HSE gives sodium fluoride (NaF) in No. 160 a calculated bandgap energy of 8.3 eV. Experiment gives NaF (Fm-3m) a band gap of 11.5 eV (approximate value).